Relaxed structures from a DFT study of gaseous AsH(NEtMe)2; name: bis(ethylmethylamino)arsine

They can include metastable forms and fragments. An ion may have rearranged or come apart. Learned potentials proposed many of the starting structures.

The neutral form of AsH(NEtMe)2 (1 As, 6 C, 17 H and 2 N atoms, singlet), relaxed in ωB97X-D3(BJ):
26
pbc="F F F"
As 0.96 -1.05 -1.05
H 1.947 -0.232 -1.873
C -2.506 -0.415 -0.353
C -1.79 -0.926 -1.605
N -0.501 -0.305 -1.876
C -0.555 1.091 -2.263
H -2.71 0.666 -0.414
H -1.895 -0.593 0.547
H -3.471 -0.929 -0.217
H -2.44 -0.779 -2.488
H -1.629 -2.013 -1.515
H -1.262 1.22 -3.104
H -0.874 1.772 -1.452
H 0.436 1.422 -2.605
C 1.795 -0.669 2.888
C 0.795 -0.696 1.733
N 1.324 -0.127 0.5
C 1.433 1.319 0.504
H 2.08 0.36 3.158
H 2.711 -1.215 2.615
H 1.362 -1.138 3.786
H -0.135 -0.172 2.04
H 0.51 -1.742 1.532
H 2.093 1.663 1.318
H 1.87 1.668 -0.442
H 0.452 1.82 0.635

The cation of AsH(NEtMe)2 (1 As, 6 C, 17 H and 2 N atoms, charge +1, doublet), relaxed in ωB97X-D3(BJ):
26
pbc="F F F"
As 1.767 -0.218 0.105
H 2.563 1.076 0.017
C -1.258 -1.329 -2.026
C 0.265 -1.299 -1.985
N 0.822 -0.079 -1.377
C 0.58 1.179 -2.077
H -1.692 -1.308 -1.014
H -1.667 -0.484 -2.599
H -1.6 -2.253 -2.516
H 0.671 -1.383 -3.008
H 0.649 -2.166 -1.424
H -0.443 1.558 -1.915
H 0.724 1.031 -3.16
H 1.29 1.947 -1.74
C -1.258 -0.847 1.926
C -0.817 0.517 1.372
N 0.622 0.657 1.429
C 1.22 1.149 2.645
H -0.975 -0.965 2.982
H -0.816 -1.672 1.348
H -2.352 -0.921 1.854
H -1.27 1.338 1.95
H -1.117 0.608 0.318
H 0.841 0.586 3.515
H 2.316 1.072 2.602
H 0.934 2.207 2.777

The anion of AsH(NEtMe)2 (1 As, 6 C, 17 H and 2 N atoms, charge -1, doublet), relaxed in ωB97X-D3(BJ):
26
pbc="F F F"
As 0.803 0.128 -0.432
H 1.188 0.4 1.022
C 1.011 -4.104 -0.898
C 0.37 -2.71 -0.91
N 0.827 -1.844 0.146
C 0.24 -2.171 1.418
H 2.108 -4.016 -0.962
H 0.658 -4.716 -1.748
H 0.772 -4.652 0.029
H 0.606 -2.223 -1.876
H -0.743 -2.834 -0.896
H -0.879 -2.187 1.395
H 0.564 -3.162 1.803
H 0.538 -1.42 2.169
C -0.652 3.981 1.035
C -0.645 2.464 0.798
N 0.081 2.055 -0.375
C -0.608 2.387 -1.594
H 0.382 4.361 1.092
H -1.163 4.518 0.218
H -1.173 4.236 1.977
H -1.708 2.11 0.774
H -0.183 1.975 1.674
H -0.605 3.476 -1.814
H -1.678 2.062 -1.6
H -0.113 1.885 -2.445

The neutral form of As(NEtMe)2 (1 As, 6 C, 16 H and 2 N atoms, doublet), relaxed in ωB97X-D3(BJ):
25
pbc="F F F"
As -0.57 0.337 1.445
C 2.04 -2.706 1.337
C 1.627 -1.344 1.893
N 0.965 -0.504 0.906
C 1.833 0.086 -0.096
H 2.519 -3.317 2.119
H 1.159 -3.249 0.96
H 2.758 -2.603 0.509
H 0.933 -1.496 2.737
H 2.516 -0.824 2.305
H 2.252 -0.681 -0.77
H 2.679 0.631 0.368
H 1.259 0.795 -0.708
C -1.962 2.669 -1.503
C -2.234 1.711 -0.344
N -1.236 0.659 -0.231
C -1.328 -0.4 -1.218
H -1.974 2.145 -2.471
H -0.975 3.144 -1.385
H -2.727 3.46 -1.543
H -3.247 1.271 -0.454
H -2.241 2.283 0.6
H -1.085 -0.031 -2.23
H -2.345 -0.84 -1.252
H -0.613 -1.197 -0.971

The cation of As(NEtMe)2 (1 As, 6 C, 16 H and 2 N atoms, charge +1, singlet), relaxed in ωB97X-D3(BJ):
25
pbc="F F F"
As -0.329 0.405 1.156
C 2.233 -2.251 1.865
C 2.043 -0.741 1.838
N 1.21 -0.29 0.701
C 1.821 -0.419 -0.623
H 2.839 -2.532 2.739
H 1.265 -2.77 1.936
H 2.759 -2.611 0.968
H 1.559 -0.403 2.771
H 3.01 -0.218 1.77
H 1.752 -1.447 -1.008
H 2.885 -0.152 -0.534
H 1.354 0.272 -1.332
C -2.449 2.505 -1.127
C -2.517 1.315 -0.18
N -1.327 0.439 -0.278
C -1.203 -0.323 -1.521
H -2.418 2.187 -2.18
H -1.563 3.125 -0.921
H -3.344 3.132 -0.997
H -3.405 0.695 -0.382
H -2.598 1.665 0.864
H -0.792 0.288 -2.338
H -2.208 -0.663 -1.815
H -0.575 -1.207 -1.37

The anion of As(NEtMe)2 (1 As, 6 C, 16 H and 2 N atoms, charge -1, singlet), relaxed in ωB97X-D3(BJ):
25
pbc="F F F"
As 0.023 -0.144 1.871
C 3.053 -0.944 0.612
C 2.177 0.136 -0.011
N 1.381 0.864 0.968
C 0.89 2.095 0.382
H 3.767 -0.497 1.325
H 3.622 -1.488 -0.164
H 2.424 -1.655 1.17
H 1.529 -0.313 -0.799
H 2.833 0.861 -0.538
H 0.301 2.649 1.129
H 0.234 1.924 -0.503
H 1.732 2.738 0.044
C -2.626 0.493 -1.313
C -2.302 0.168 0.151
N -1.053 -0.538 0.336
C -1.107 -1.905 -0.128
H -1.808 1.081 -1.761
H -2.755 -0.421 -1.918
H -3.561 1.077 -1.391
H -3.162 -0.405 0.58
H -2.241 1.106 0.724
H -1.921 -2.498 0.358
H -1.275 -1.977 -1.224
H -0.156 -2.407 0.099
